First-principles data

1. glassy 52.4In₂O₃·29ZnO·8.9Ga₂O₃·9.7SnO₂: r2SCAN with HSE06's shift (remark: a learned potential made the glass) refractive index at 633 nm 2.127
2. glassy (ZnO)₀.₇₅(In₂O₃)₀.₂₅: r2SCAN with HSE06's shift (remark: a learned potential made the glass) refractive index at 633 nm 2.146
3. amorphous Zn75W14Si11 oxide: r2SCAN with HSE06's shift (remark: a learned potential made the glass) refractive index at 633 nm 1.933
4. glassy 88.3SiO₂·11.7Al₂O₃: r2SCAN+rVV10 (remark: a learned potential made the glass) density 2.321 g/cm³, Young's modulus 70.9 GPa, mean coordination of the cations 4.00, mean bond length 1.648 Å, formation energy -2.99 eV/atom
5. amorphous C63H23N8Si6 at 2.161 g/cm³: r2SCAN+rVV10 (remark: a learned potential made the glass) Young's modulus 180 GPa, mean coordination 3.25, mean bond length 1.510 Å, formation energy 0.148 eV/atom, pressure 2.6 GPa
6. glassy 42In₂O₃·26.1Ga₂O₃·31.9WO₃: r2SCAN+rVV10 (remark: a learned potential made the glass) density 6.410 g/cm³, Young's modulus 88.8 GPa, mean coordination of the cations 5.19, mean bond length 2.024 Å, formation energy -1.96 eV/atom
7. glassy Hf₀.₇₂Si₀.₁₈Lu₀.₁O₁.₆₄₅N₀.₂₀₃: r2SCAN with HSE06's shift (remark: a learned potential made the glass) calculated Tauc gap 4.49 eV, refractive index at 633 nm 2.067
8. glassy 48TiO₂·52TeO₂: r2SCAN with HSE06's shift (remark: a learned potential made the glass) calculated Tauc gap 3.68 eV, refractive index at 633 nm 2.256
9. glassy 82SiO₂·6La₂O₃·8.7MgO·3.3K₂O: r2SCAN+rVV10 (remark: a learned potential made the glass) density 2.905 g/cm³, Young's modulus 70.2 GPa, mean coordination of the cations 4.56, mean bond length 1.932 Å, formation energy -3.05 eV/atom
10. amorphous Ge50Zn40Ga10 oxide: DFT-r2SCAN (remark: a learned potential made the glass) static dielectric constant 10.8
11. glassy In₁₆Ge₁₄Sb₁₇Te₅₃: r2SCAN with HSE06's shift (remark: a learned potential made the glass) refractive index at 1550 nm 4.602
12. glassy 50Y₂O₃·22Nb₂O₅·16La₂O₃·12Al₂O₃: r2SCAN+rVV10 (remark: a learned potential made the glass) density 5.164 g/cm³, Young's modulus 94.3 GPa, mean coordination of the cations 6.19, mean bond length 2.235 Å, formation energy -3.55 eV/atom
13. glassy (SnO₂)₀.₇₆₅(In₂O₃)₀.₂₃₅: r2SCAN with HSE06's shift (remark: a learned potential made the glass) calculated Tauc gap 2.10 eV, refractive index at 633 nm 2.112
14. amorphous Si38Mg31Y19Al12 oxynitride with 18% N: DFT-r2SCAN (remark: a learned potential made the glass) static dielectric constant 9.57
15. glassy Ag₅Sn₅Se₇₈S₁₂: r2SCAN with HSE06's shift (remark: a learned potential made the glass; this method failed a lab check: Tauc gap, between like materials) calculated Tauc gap 0.983 eV
16. glassy Al₀.₅Ba₀.₂₄Si₀.₁₈La₀.₀₈O₁.₀₃₃N₀.₂₉₁: DFT-r2SCAN (remark: a learned potential made the glass) static dielectric constant 10.7